Simulation summary

amorphous SiO2 with 4.1 OH per nm², reaction O-H* + O-TiI3* → (O)2TiI2* + HI (later ligand exchange; following O-H* + TiI4 → O-TiI3* + HI; the grafted Ti is bonded to one O and one OH of the surface), 1.45 nm² cell by transition-state theory on RPBE//r2SCAN+rVV10 (remark: r2SCAN+rVV10 missed its lab check on barriers; one patch of a glass that a learned potential made) → lg(k/s⁻¹) at 100 °C 8.0, lg(k/s⁻¹) at 200 °C 8.8, lg(k/s⁻¹) at 300 °C 9.4, lg(k/s⁻¹) at 400 °C 9.8